First-principles data

- SrNi4Bi12 (Im-3): r2SCAN+rVV10 principal component of the electric field gradient at the strontium site 0.00 ×10²¹ V/m², principal component of the electric field gradient at the nickel site -0.79 ×10²¹ V/m², Ni quadrupolar asymmetry parameter ηQ 0.00, Ni quadrupolar coupling magnitude 3.08 MHz, max. NQR freq. (Ni) 1.54 MHz, principal component of the electric field gradient at the bismuth site -20.9 ×10²¹ V/m²
- ScHf2Co3 intermetallic (P4/mmm): DFT (r2SCAN) principal component of the electric field gradient at the scandium site -0.73 ×10²¹ V/m², Sc quadrupolar asymmetry parameter ηQ 0.00, Sc quadrupolar coupling magnitude 3.87 MHz, max. NQR freq. (Sc) 0.829 MHz, principal component of the electric field gradient at the hafnium site 2.04 ×10²¹ V/m², Hf quadrupolar asymmetry parameter ηQ 0.00
- LuPa2O6 (lutetium protactinium oxide) (Immm): DFT (r2SCAN) principal component of the electric field gradient at the lutetium site 0.92 ×10²¹ V/m², Lu quadrupolar asymmetry parameter ηQ 1, Lu quadrupolar coupling magnitude 77.5 MHz, max. NQR freq. (Lu) 14.8 MHz
- Y2CuZn3Al4 intermetallic (P-4m2): DFT (r2SCAN) principal component of the electric field gradient at the yttrium site 3.39 ×10²¹ V/m², Y quadrupolar asymmetry parameter ηQ 0.25, principal component of the electric field gradient at the copper site -1.98 ×10²¹ V/m², Cu quadrupolar asymmetry parameter ηQ 0.00, Cu quadrupolar coupling magnitude 10.6 MHz, max. NQR freq. (Cu) 5.28 MHz
- Mg4RuIrSi2 (P-6m2): DFT (r2SCAN) principal component of the electric field gradient at the ruthenium site -9.91 ×10²¹ V/m², Ru quadrupolar asymmetry parameter ηQ 0.00, Ru quadrupolar coupling magnitude 110 MHz, max. NQR freq. (Ru) 33.1 MHz
- Tl2AsHS4 (P1): r2SCAN+rVV10 principal component of the electric field gradient at the arsenic site 7.58 ×10²¹ V/m², As quadrupolar asymmetry parameter ηQ 0.16, As quadrupolar coupling magnitude 57.0 MHz, max. NQR freq. (As) 28.6 MHz, principal component of the electric field gradient at the hydrogen site 1.94 ×10²¹ V/m², H quadrupolar asymmetry parameter ηQ 0.11
- BaNi2Sn2 intermetallic (C2/m): DFT (r2SCAN) principal component of the electric field gradient at the barium site -10.4 ×10²¹ V/m², Ba quadrupolar asymmetry parameter ηQ 0.28, Ba quadrupolar coupling magnitude 59.3 MHz, max. NQR freq. (Ba) 30.1 MHz, principal component of the electric field gradient at the nickel site -2.17 ×10²¹ V/m², Ni quadrupolar asymmetry parameter ηQ 0.90
- La6Pt2AsSe3 (C2/m): r2SCAN+rVV10 principal component of the electric field gradient at the arsenic site 1.85 ×10²¹ V/m², As quadrupolar asymmetry parameter ηQ 0.62, As quadrupolar coupling magnitude 13.9 MHz, max. NQR freq. (As) 7.38 MHz
- Y12InGa6 intermetallic (Im-3): DFT (r2SCAN) principal component of the electric field gradient at the yttrium site 3.38 ×10²¹ V/m², Y quadrupolar asymmetry parameter ηQ 0.12, principal component of the electric field gradient at the indium site 0.00 ×10²¹ V/m², principal component of the electric field gradient at the gallium site 2.90 ×10²¹ V/m², Ga quadrupolar asymmetry parameter ηQ 0.52, Ga quadrupolar coupling magnitude 12.0 MHz
- Ba2Zn3 intermetallic (Cmce): DFT (r2SCAN) principal component of the electric field gradient at the barium site -10.2 ×10²¹ V/m², Ba quadrupolar asymmetry parameter ηQ 0.58, Ba quadrupolar coupling magnitude 58.2 MHz, max. NQR freq. (Ba) 30.7 MHz
- RbTa2Se4 (rubidium tantalum selenide) (C2/m): r2SCAN+rVV10 principal component of the electric field gradient at the rubidium site -8.11 ×10²¹ V/m², Rb quadrupolar asymmetry parameter ηQ 0.20, Rb quadrupolar coupling magnitude 26.2 MHz, max. NQR freq. (Rb) 13.2 MHz, principal component of the electric field gradient at the tantalum site 9.00 ×10²¹ V/m², Ta quadrupolar asymmetry parameter ηQ 0.62
- CuNiS2 (copper nickel sulfide) (P-4m2): DFT (r2SCAN) principal component of the electric field gradient at the copper site -0.90 ×10²¹ V/m², Cu quadrupolar asymmetry parameter ηQ 0.00, Cu quadrupolar coupling magnitude 4.76 MHz, max. NQR freq. (Cu) 2.38 MHz, principal component of the electric field gradient at the nickel site -0.52 ×10²¹ V/m², Ni quadrupolar asymmetry parameter ηQ 0.21